DFT results

MgNa2SnTe4 in I-4, on the lattice of MgAg2SnTe4 by PBEsol → lowest zone-center optical phonon frequency (negative if imaginary) -41.29 cm-1
Sc₂Te in I4/mmm, +3% biaxial strain in the (001) plane, other dimensions held by PET-OMat-S (machine-learned potential) (remark: without LO-TO splitting) → top zone-centre optical mode 248 cm-1
epsilon-Ag₃Sn, +2% biaxial strain in the (001) plane by HSE06 (remark: doubtful) → elastic strain energy 5.211 meV per atom
CaLaPdAu in F4̄3m by PBEsol → DOS near EF (about ±0.2 eV) 0.606 states/eV per atom, average Fermi velocity 5.739 10⁵ m/s, Hill shear modulus 23.75 GPa, E_Hill 64.15 GPa, stiffness matrix element C11 103.1 GPa, stiffness matrix element C12 55.68 GPa
LiZn2ScSe4 in I-42m, at 1.5 GPa by PBEsol (remark: without LO-TO splitting) → top zone-centre optical mode 383 cm-1
Ga6P2AsSb3 in P3m1, +1.2% uniaxial strain along [0001] by LC-ωPBE → calculated bandgap energy 4.4 eV
Ba₂AgCuAs₂ in P6̄m2 by MS2 → calculated bandgap energy 0.0 eV
GaP in P-6m2 by rSCAN → E_form 0.1 eV per atom; vs lab value: GaP (cubic, F-43m): formation enthalpy -102 kJ/mol
MgCd₂HgTe₄ in I4̄2m by PBEsol → stiffness matrix element C13 34.65 GPa, stiffness matrix element C33 51.13 GPa, stiffness matrix element C44 18.85 GPa, Hill-averaged Poisson ratio 0.350, speed of sound (longitudinal, polycrystalline) 3.139 km/s, S-wave velocity of the polycrystalline material 1.509 km/s
CaZn₄Te₅ in I4̄m2 by PBEsol → E_form -0.6 eV per atom
BaNiZnF₆ in P312 by r²SCAN → V/N 15 Å³/atom
La₂AgIn₃ in P3m1, at 3 GPa by MS1 → calculated bandgap energy 0.0 eV
Cu2TlAlS4 in I-42m by r²SCAN → lowest zone-center optical phonon frequency (negative if imaginary) 61.02 cm-1
ordered Ga₀.₆Al₀.₄P in Imm2 by r²SCAN → calculated min. direct gap 1.912 eV
Cr₂Ta₂C₃ in C2/m, +1% biaxial strain in the (010) plane by r2SCAN+rVV10 → V/N 11 Å³/atom
Ba₃Mg₂Cu₂As₄ in P3̄m1 by PET-MAD-S 1.6 (machine-learned potential) → lowest zone-center optical phonon frequency (negative if imaginary) 47.95 cm-1